r²SCAN predicts that Gd-doped wurtzite Al₀.₇₅Sc₀.₂₅N with Gd on 4.17% of cation sites (unstressed, disorder represented by a single Al₃₄Sc₁₂Gd₂N₄₈ quasirandom cell) (remark: the same calculation in r2SCAN+rVV10 missed its lab check) has an ε∞ perpendicular to c of 4.94 and an εzz^∞ (z ∥ c) of 5.11.
r²SCAN predicts that Sc-doped wurtzite GaN with Sc on 66.7% of cation sites (unstressed, disorder represented by a single Sc₃₂Ga₁₆N₄₈ quasirandom cell) (remark: the same calculation in r2SCAN+rVV10 missed its lab check) has an ε∞ perpendicular to c of 6.21 and an εzz^∞ (z ∥ c) of 6.75.
PBEsol gives Sc-doped wurtzite GaN with Sc on 25% of cation sites ((0001) layer biaxially strained by +1%, one Ga₃₆Sc₁₂N₄₈ quasirandom cell, no configurational averaging) (remark: the same calculation in r2SCAN+rVV10 missed its lab check) an ε∞ perpendicular to c of 6.21 and an εzz^∞ (z ∥ c) of 6.39.
HSE06 predicts that La-substituted wurtzite ZnO (cation-site fraction 12.5%) with compensating cation vacancies (cation-site fraction 6.25%) (unstressed, disorder represented by a single Zn₃₉La₆O₄₈ quasirandom cell) (remark: the same calculation in r2SCAN+rVV10 missed its lab check) has an ε∞ perpendicular to c of 3.73 and an εzz^∞ (z ∥ c) of 3.79.